{"compound": "hexagonal PbTaS2", "space_group": "P63/mmc", "method": "DFT-PBEsol", "unit-cell parameter a [Å]": 3.321, "c lattice constant [Å]": 17.75, "crystallographic density D_x [g/cm^3]": 8.859, "⟨d_NN⟩ [Å]": 2.569, "average distance between Ta and its 6 nearest neighbours [Å]": 2.461, "lab value": "a = 3.3 Å (hexagonal)"}
{"compound": "InSe", "system": "sheet, two layers, turned 180°, Se over Se", "method": "PBE+D3(BJ)", "unit-cell parameter a [Å]": 4.018, "⟨d_NN⟩ [Å]": 2.659, "z_max − z_min of the atomic positions [Å]": 14.48, "vertical separation of the two layer centers [Å]": 9.092}
{"compound": "monoclinic AlGa2InAs4", "space_group": "Pm", "method": "DFT-PBEsol", "unit-cell parameter a [Å]": 7.066, "cell length b [Å]": 4.082, "c lattice constant [Å]": 7.079, "crystallographic density D_x [g/cm^3]": 5.009, "⟨d_NN⟩ [Å]": 2.474, "β angle of the conventional unit cell [deg]": 109.4}
{"compound": "HfSe2", "system": "two-dimensional crystal, bilayer, parallel stacking, Se over Se", "method": "PBE+D3(BJ)", "unit-cell parameter a [Å]": 3.632, "⟨d_NN⟩ [Å]": 2.691, "z_max − z_min of the atomic positions [Å]": 10.34, "vertical separation of the two layer centers [Å]": 6.967}
{"compound": "CdI2", "system": "two-dimensional crystal, parallel-stacked bilayer, I on top of Cd", "method": "PBE+D3(BJ)", "unit-cell parameter a [Å]": 4.240, "⟨d_NN⟩ [Å]": 2.999, "z_max − z_min of the atomic positions [Å]": 10.35, "vertical separation of the two layer centers [Å]": 6.884}
{"compound": "PtCoSi2", "space_group": "Pmc21", "method": "DFT-PBE", "unit-cell parameter a [Å]": 3.395, "cell length b [Å]": 5.960, "c lattice constant [Å]": 5.320, "crystallographic density D_x [g/cm^3]": 9.569, "⟨d_NN⟩ [Å]": 2.309, "average distance between Pt and its 10 nearest neighbours [Å]": 2.645}
{"compound": "chalcopyrite InAgTe2", "method": "DFT (LDA)", "unit-cell parameter a [Å]": 6.333, "c lattice constant [Å]": 12.60, "crystallographic density D_x [g/cm^3]": 6.283, "⟨d_NN⟩ [Å]": 2.719, "average distance between In and its 4 nearest neighbours [Å]": 2.775, "lab value": "a = 6.42, c = 12.59 Å (chalcopyrite, 298 K), density 6.12 g/cm³ (chalcopyrite, X-ray)"}
{"compound": "NbNBr", "system": "two-dimensional crystal, parallel-stacked bilayer, Br on top of Nb", "method": "PBE+D3(BJ)", "unit-cell parameter a [Å]": 3.298, "⟨d_NN⟩ [Å]": 2.280, "z_max − z_min of the atomic positions [Å]": 8.384, "vertical separation of the two layer centers [Å]": 5.649}
{"compound": "HfSTe", "system": "two-dimensional crystal, bilayer, 180° twist, S on top of Hf", "method": "PBE+D3(BJ)", "unit-cell parameter a [Å]": 3.748, "⟨d_NN⟩ [Å]": 2.653, "z_max − z_min of the atomic positions [Å]": 9.556, "vertical separation of the two layer centers [Å]": 6.324}
{"compound": "GaP", "space_group": "R-3m", "method": "DFT-PBE", "unit-cell parameter a [Å]": 3.883, "c lattice constant [Å]": 19.30, "crystallographic density D_x [g/cm^3]": 3.982, "⟨d_NN⟩ [Å]": 2.310, "average distance between P and its 4 nearest neighbours [Å]": 2.356, "lab value": "GaP (zincblende, F-43m): density 4.13 g/cm³ (300 K)"}
{"compound": "trigonal ordered Hf0.5Ti0.5N", "space_group": "P-3m1", "method": "DFT-PBE", "unit-cell parameter a [Å]": 3.077, "c lattice constant [Å]": 5.414, "crystallographic density D_x [g/cm^3]": 9.517, "⟨d_NN⟩ [Å]": 2.216, "average distance between Ti and its 6 nearest neighbours [Å]": 2.199}
{"compound": "MoS2", "system": "two-dimensional crystal", "method": "PBE+D3(BJ)", "unit-cell parameter a [Å]": 3.152, "⟨d_NN⟩ [Å]": 2.403, "z_max − z_min of the atomic positions [Å]": 3.137}